{"compound": "Y2AsS", "space_group": "R-3m", "method": "r²SCAN", "volume [Å³/atom]": 22.9}
{"compound": "Pd5InTe", "space_group": "P4/mmm", "method": "r²SCAN", "volume [Å³/atom]": 17.5}